We ran scalar-relativistic LDA on an isolated pair of neutral Fe and Hg atoms (lowest electronic state found, head-on collision, by centre-of-mass energy) (remark: not checked against measurements) and found that its distance of closest approach (at 1000 eV) is 0.654 Å and its distance of closest approach (at 3000 eV) is 0.4762 Å. We ran scalar-relativistic CCSD(T) on a neutral S atom interacting with a neutral As atom in vacuum (lowest electronic state found, head-on collision, by centre-of-mass energy) (remark: not checked against measurements) and found that its distance of closest approach (at 1000 eV) is 0.509 Å. We ran scalar-relativistic ωB97M-V on an isolated pair of neutral N and Au atoms (lowest electronic state found, head-on collision, by centre-of-mass energy) (remark: not checked against measurements) and found that its distance of closest approach (at 1000 eV) is 0.475 Å and its distance of closest approach (at 3000 eV) is 0.3186 Å. When an isolated pair of neutral C and Re atoms (lowest electronic state found, head-on collision, by centre-of-mass energy) is calculated with scalar-relativistic ωB97M-V (remark: not checked against measurements; lacks spin-orbit coupling, which matters here), the distance of closest approach (at 1 eV) is 1.316 Å, the distance of closest approach (at 3 eV) is 1.277 Å, the distance of closest approach (at 10 eV) is 1.184 Å, the distance of closest approach (at 30 eV) is 1.040 Å and the distance of closest approach (at 100 eV) is 0.839 Å. We ran scalar-relativistic LDA on a neutral Li atom interacting with a neutral Os atom in vacuum (lowest electronic state found, head-on collision, by centre-of-mass energy) (remark: not checked against measurements) and found that its distance of closest approach (at 300 eV) is 0.534 Å, its distance of closest approach (at 1000 eV) is 0.3512 Å and its distance of closest approach (at 3000 eV) is 0.2205 Å. When a neutral Xe atom interacting with a neutral Ta atom in vacuum (lowest electronic state found, head-on collision, by centre-of-mass energy) is calculated with scalar-relativistic CCSD(T) (remark: not checked against measurements; lacks spin-orbit coupling, which matters here), the distance of closest approach (at 1 eV) is 2.507 Å, the distance of closest approach (at 3 eV) is 2.225 Å, the distance of closest approach (at 10 eV) is 1.913 Å, the distance of closest approach (at 30 eV) is 1.616 Å and the distance of closest approach (at 100 eV) is 1.292 Å. When a neutral Ne atom interacting with a neutral Ti atom in vacuum (lowest electronic state found, head-on collision, by centre-of-mass energy) is calculated with scalar-relativistic MP2 (remark: not checked against measurements), the distance of closest approach (at 1000 eV) is 0.3975 Å and the distance of closest approach (at 3000 eV) is 0.2441 Å. When a neutral Tc atom interacting with a neutral Ba atom in vacuum (lowest electronic state found, head-on collision, by centre-of-mass energy) is calculated with scalar-relativistic Hartree-Fock (remark: not checked against measurements), the distance of closest approach (at 10 eV) is 1.812 Å, the distance of closest approach (at 30 eV) is 1.529 Å, the distance of closest approach (at 100 eV) is 1.242 Å, the distance of closest approach (at 300 eV) is 0.984 Å, the distance of closest approach (at 1000 eV) is 0.719 Å and the distance of closest approach (at 3000 eV) is 0.517 Å. When a neutral Mg atom interacting with a neutral Pb atom in vacuum (lowest electronic state found, head-on collision, by centre-of-mass energy) is calculated with scalar-relativistic CCSD(T) (remark: not checked against measurements), the distance of closest approach (at 3000 eV) is 0.392 Å. We ran scalar-relativistic r2SCAN on a neutral Zr atom interacting with a neutral Pt atom in vacuum (lowest electronic state found, head-on collision, by centre-of-mass energy) (remark: not checked against measurements) and found that its distance of closest approach (at 300 eV) is 0.954 Å, its distance of closest approach (at 1000 eV) is 0.720 Å and its distance of closest approach (at 3000 eV) is 0.527 Å. When a single gas-phase pair of neutral Fe atoms (lowest electronic state found, head-on collision, by centre-of-mass energy) is calculated with scalar-relativistic LDA (remark: not checked against measurements), the distance of closest approach (at 1 eV) is 1.406 Å, the distance of closest approach (at 3 eV) is 1.349 Å, the distance of closest approach (at 10 eV) is 1.229 Å, the distance of closest approach (at 30 eV) is 1.085 Å, the distance of closest approach (at 100 eV) is 0.891 Å and the distance of closest approach (at 300 eV) is 0.699 Å. When a neutral Zn atom interacting with a neutral Ge atom in vacuum (lowest electronic state found, head-on collision, by centre-of-mass energy) is calculated with scalar-relativistic ωB97M-V (remark: not checked against measurements), the distance of closest approach (at 1 eV) is 1.905 Å, the distance of closest approach (at 3 eV) is 1.747 Å, the distance of closest approach (at 10 eV) is 1.509 Å, the distance of closest approach (at 30 eV) is 1.263 Å, the distance of closest approach (at 100 eV) is 1.005 Å and the distance of closest approach (at 300 eV) is 0.794 Å. We ran scalar-relativistic MP2 on a neutral Ar atom interacting with a neutral Ag atom in vacuum (lowest electronic state found, head-on collision, by centre-of-mass energy) (remark: not checked against measurements) and found that its distance of closest approach (at 1 eV) is 2.216 Å, its distance of closest approach (at 3 eV) is 1.914 Å, its distance of closest approach (at 10 eV) is 1.612 Å, its distance of closest approach (at 30 eV) is 1.341 Å, its distance of closest approach (at 100 eV) is 1.045 Å and its distance of closest approach (at 300 eV) is 0.809 Å. When a neutral Ag atom interacting with a neutral Tl atom in vacuum (lowest electronic state found, head-on collision, by centre-of-mass energy) is calculated with scalar-relativistic MP2 (remark: not checked against measurements; lacks spin-orbit coupling, which matters here), the distance of closest approach (at 1 eV) is 2.060 Å, the distance of closest approach (at 3 eV) is 1.957 Å, the distance of closest approach (at 10 eV) is 1.770 Å, the distance of closest approach (at 30 eV) is 1.549 Å and the distance of closest approach (at 100 eV) is 1.275 Å. When a neutral P atom interacting with a neutral Ti atom in vacuum (lowest electronic state found, head-on collision, by centre-of-mass energy) is calculated with scalar-relativistic PBE0 (remark: not checked against measurements), the distance of closest approach (at 1000 eV) is 0.4469 Å and the distance of closest approach (at 3000 eV) is 0.2918 Å. When an isolated pair of neutral Ni and Ta atoms (lowest electronic state found, head-on collision, by centre-of-mass energy) is calculated with scalar-relativistic CCSD(T) (remark: not checked against measurements; less sure, as one determinant describes the pair poorly), the distance of closest approach (at 300 eV) is 0.847 Å. We ran scalar-relativistic ωB97M-V on a neutral Li atom interacting with a neutral Br atom in vacuum (lowest electronic state found, head-on collision, by centre-of-mass energy) (remark: not checked against measurements) and found that its distance of closest approach (at 1000 eV) is 0.2849 Å and its distance of closest approach (at 3000 eV) is 0.1678 Å. We ran scalar-relativistic Hartree-Fock on a neutral B atom interacting with a neutral Tc atom in vacuum (lowest electronic state found, head-on collision, by centre-of-mass energy) (remark: not checked against measurements) and found that its distance of closest approach (at 3 eV) is 1.404 Å, its distance of closest approach (at 10 eV) is 1.219 Å, its distance of closest approach (at 30 eV) is 1.026 Å, its distance of closest approach (at 100 eV) is 0.793 Å, its distance of closest approach (at 300 eV) is 0.581 Å and its distance of closest approach (at 1000 eV) is 0.3806 Å. When a neutral Rb atom interacting with a neutral Re atom in vacuum (lowest electronic state found, head-on collision, by centre-of-mass energy) is calculated with scalar-relativistic MP2 (remark: not checked against measurements; lacks spin-orbit coupling, which matters here), the distance of closest approach (at 10 eV) is 1.739 Å, the distance of closest approach (at 30 eV) is 1.473 Å and the distance of closest approach (at 100 eV) is 1.184 Å. We ran scalar-relativistic PBE0 on an isolated pair of neutral V and Y atoms (lowest electronic state found, head-on collision, by centre-of-mass energy) (remark: not checked against measurements) and found that its distance of closest approach (at 1000 eV) is 0.574 Å and its distance of closest approach (at 3000 eV) is 0.3949 Å. We ran scalar-relativistic r2SCAN on a neutral He atom interacting with a neutral Li atom in vacuum (lowest electronic state found, head-on collision, by centre-of-mass energy) (remark: not checked against measurements) and found that its distance of closest approach (at 1000 eV) is 0.0641 Å. We ran scalar-relativistic MP2 on a neutral Pd atom interacting with a neutral Cs atom in vacuum (lowest electronic state found, head-on collision, by centre-of-mass energy) (remark: not checked against measurements) and found that its distance of closest approach (at 1 eV) is 1.973 Å, its distance of closest approach (at 3 eV) is 1.874 Å, its distance of closest approach (at 10 eV) is 1.695 Å, its distance of closest approach (at 30 eV) is 1.482 Å, its distance of closest approach (at 100 eV) is 1.223 Å and its distance of closest approach (at 300 eV) is 0.987 Å. We ran scalar-relativistic r2SCAN on an isolated pair of neutral B and As atoms (lowest electronic state found, head-on collision, by centre-of-mass energy) (remark: not checked against measurements) and found that its distance of closest approach (at 1000 eV) is 0.3457 Å and its distance of closest approach (at 3000 eV) is 0.2082 Å. When a neutral K atom interacting with a neutral Mn atom in vacuum (lowest electronic state found, head-on collision, by centre-of-mass energy) is calculated with scalar-relativistic MP2 (remark: not checked against measurements), the distance of closest approach (at 3000 eV) is 0.3261 Å.